PBE gives InAsF4 in Cmmm (on the lattice of AgAsF4) an electronic density of states near the Fermi level (within about 0.2 eV) of 0.116 states/eV per atom.
HSE06 predicts that Ge2Sb2STe4 in Cm has a calculated band-gap energy of 0.35 eV.
MACE-MPA-0 (machine-learned potential) predicts that Fe7Co4Ni3 in P4mm has a modulus of rigidity (Hill average) of 69.77 GPa, an E_VRH of 186.0 GPa, an elastic stiffness c11 of 226.7 GPa, an elastic stiffness c12 of 172.2 GPa, an elastic stiffness c13 of 167.1 GPa and an elastic stiffness c33 of 211.0 GPa.
PBE gives a two-dimensional (2D) nanosheet of W2MoS3Se3 a hole eff. mass (directional harmonic avg.) of 0.497 m0.
PBEsol gives ordered Cd0.5Hg0.5S in F-43m a crystal density of 6.237 g/cm^3, an average nearest-neighbor distance ⟨dNN⟩ of 2.531 Å and a cell parameter a of 11.71 Å.
rev-vdW-DF2 gives Ge2BiSbSe5 in R3m a V/N of 26.3 Å3/atom.
PBEsol predicts that ZrTiV2O8 in C222 has a cell parameter a of 5.355 Å, a unit cell dimension b of 9.748 Å, a length of lattice vector c of 5.364 Å, a crystal density of 4.375 g/cm^3, an average nearest-neighbor distance ⟨dNN⟩ of 1.918 Å and a minimum first-shell distance around V of 1.910 Å.
PBE predicts that Cu2FeH6 in Fm-3m has a V/N of 6.4 Å3/atom.